Calculated properties

According to DFT (PBEsol), ordered Ga₀.₅Al₀.₅BSb₂ [Cm, no. 8] has a bulk elastic modulus of 72 GPa.

According to PET-OMat-S (machine-learned potential), Al₆BP₇ [R3m, no. 160] has a bulk elastic modulus of 87 GPa.